First-principles data

## the reaction Al(CH3)Cl2* → AlCl2* + CH3* on Al/Rh-terminated RhAl(110)
harmonic transition-state theory on rev-vdW-DF2 results
remark: this method missed its lab check on barriers
log₁₀ of the forward rate constant kf (s⁻¹) at 200 °C: 9.0
log₁₀ of the forward rate constant kf (s⁻¹) at 300 °C: 9.5
log₁₀ of the forward rate constant kf (s⁻¹) at 400 °C: 9.8
log₁₀(k_−1/s⁻¹), reverse step, per site with θ = 1 for each reacting adsorbate, T = 300 °C: 10.3
log10 γ at 300 °C, γ = reaction probability per gas-surface collision: 0.0

## model native oxide of Mo: a-MoO3, 4.1 OH nm⁻², reaction O-H* + Hf(MeCp)2Me(OMe) → O-Hf(MeCp)2Me* + MeOH (Hf(MeCp)2Me(OMe) = methoxo(methyl)bis(methylcyclopentadienyl)hafnium), 1.46 nm² cell, gas at 10 Pa
transition-state theory on optB88-vdW//r2SCAN+rVV10 results
remark: r2SCAN+rVV10 missed its lab check on sticking probabilities; a lower, reacted state exists; an upper limit; from a constrained structure, not a true saddle; one patch of a glass that a learned potential made; with estimated vibrations
base-10 logarithm of the reactive sticking coefficient, 250 °C: 0.0

## IGZO (InGaZnO4) (space group P2/m), zinc-on-gallium antisite defect (Zn_{Ga}), Ga and Zn ordered in rows, charge +1, spin 1, about Cs symmetry, nucleus: In with 6 O at 2.15 to 2.23 Å, 4.66 Å from the atom with the most spin
r2SCAN on HSE06 geometries results
remark: a mean over unlike nuclei or directions
¹¹⁵In nuclear quadrupole coupling constant: 173 MHz
spin density integrated over the atom's Voronoi cell: -0.001 electrons

## V_O containing one H in amorphous In_2Ga_1Zn_3O_x, mean over sites
HSE06 (relaxed in HSE06) results
remark: a learned potential made the glass; not checked against measurements; leaves out levels buried in the valence band, so may be too shallow; some of its traps are shallow in r2SCAN, and may ionise in a larger cell
occupied defect Kohn–Sham eigenvalue relative to the CBM, charge -1: -0.75 eV

## twofold-coordinated N with a dangling bond (bonded to two Si) near the Si3N4/Si(001) interface, 4.4 Å into the amorphous Si3N4 from interface 1, total charge 0, reaction: N• + H2 → N-H + H
r2SCAN + harmonic transition-state theory results
remark: one path at one site in one model; the products have a lower arrangement; only H's modes are counted; no tunnelling; not checked against measurements
factor by which the reverse reaction is faster with hydrogen than with deuterium at 125 °C: 2.3
factor by which the reverse reaction is faster with hydrogen than with deuterium at 400 °C: 1.8

## gas-phase proton-transfer reaction MoO2Br2 + N2H4 → MoO2(NH2NH)Br + HBr
transition-state theory with Eckart tunneling on r2SCAN-D4//ωB97X-D3(BJ) results
remark: the same calculation in ωB97M-V missed its lab check on rates
common logarithm of the high-pressure limiting rate coefficient in cm³ molecule⁻¹ s⁻¹ at 100 °C: -15.3
common logarithm of the high-pressure limiting rate coefficient in cm³ molecule⁻¹ s⁻¹ at 200 °C: -15.3
common logarithm of the high-pressure limiting rate coefficient in cm³ molecule⁻¹ s⁻¹ at 300 °C: -15.2
common logarithm of the high-pressure limiting rate coefficient in cm³ molecule⁻¹ s⁻¹ at 400 °C: -15.2

## [Ru(C4H5O6)(H2O)4]²⁺ in aqueous solution, octahedral, doublet, ligand bound by 1 alcohol O and 1 carboxyl O, protonated at alcohol O and carboxyl O ×2; ligand, in any protonation state: L-tartrate
ωB97M-V/SMD//B3LYP-D4 with no outer waters results
q_IAO(Ru): 1.36 e
intrinsic atomic orbital charge on the L-tartrate ligand: -0.17 e
average IAO charge per water ligand: 0.20 e
net atomic charge of the most positive H from IAO population analysis: 0.452 e
integrated spin density on Ru: 0.85

## gas-phase abstraction Mo(PhEt)2 + H → Mo(cyclo[C(CH2CH2)CHCHCHCHCH])(PhEt) + H2, PhEt: ethylbenzene
ωB97X-D3(BJ) results
Hirshfeld stockholder charge on the first product's molybdenum atom: 0.24 e
H–H bond distance (new bond, second product): 0.76 Å
Mayer bond index for the second product's new H-H bond: 1.00

## 4H-SiC (space group P63mc), Y on C's site, 4H polytype, quasi-cubic (k) C site, charge +3, Y relaxed off the site, like an interstitial beside a vacancy
r2SCAN + T-matrix results
remark: not checked against measurements; the defect's scattering is probably a little low; a weak resonance can come from the cell's size
phonon-scattering resonance frequency f_res: 3.8 THz

## monoclinic Hf0.5Zr0.5O2 (P21/c), clamped to the polar phase's (001) plane at -2% biaxial strain, in its own lowest orientation, one quasi-random Hf16Zr16O64 cell
GGA-PBEsol results
remark: not checked against measurements
mean strain-clamped static permittivity, electronic plus ionic: 18.5
static εzz at fixed strain, z along the film normal, the long axis along z and the twofold axis normal to z: 15.6
tr(ε∞)/3: 5.17
smallest eigenvalue of the static εr tensor at zero strain change: 15.4
intermediate principal static dielectric constant at constant strain: 19.4
largest principal static εr at constant strain: 20.6

## hydroxyl-covered monoclinic HfO2(-111) with OH densities of 2.3 nm⁻² (terminal) and 2.3 nm⁻² (bridging), O atom (bonded to C and Si, and to Hf of the surface) of intact adsorbed SiMe3(OEt), coverage 0.76 per nm²
HSE06 ΔSCF on r2SCAN+rVV10 geometries results
remark: not checked against measurements
core-level O 1s binding-energy shift (relative to O bonded to C and Si in gaseous SiMe3(OEt)): 0.44 eV

## gas-phase reaction Al(CH3)3 + cyclo[OSiH2OSiH2OSiH2OSiH2] → Al(OSiH2OSiH2OSiH2OSiH2CH3)(CH3)2, second reactant: a molecular model of a siloxane ring of four Si; surface modeled: silica
r2SCAN-D4//ωB97X-D3(BJ) results
remark: not checked against measurements
enthalpic barrier at 298 K from infinitely separated reactants along the singlet reaction path: 15.4 kJ/mol